{"compound": "a-InGaZnO4 cooled at a rate of 270 × 10¹² K/s", "system": "O atom (neighbours Zn at 1.92 Å (which has 4 O), In at 2.07 Å (5 O), In at 2.20 Å (6 O)), defect-free, quenched sample 1, 1 eV broadening, energy scale calibrated to ZnO's measured peak", "method": "r²SCAN with half a core hole", "remark": "such values missed their lab check; a learned potential made the glass", "onset of the O K-edge absorption (where the cross-section reaches 0.25 Mb) [eV]": 531.18, "centroid of the O K-edge absorption (over 528 to 548 eV) [eV]": 538.44, "peak energy of the O K-edge absorption (1st of 2 peaks) [eV]": 533.3, "peak energy of the O K-edge absorption (2nd of 2 peaks) [eV]": 537.6}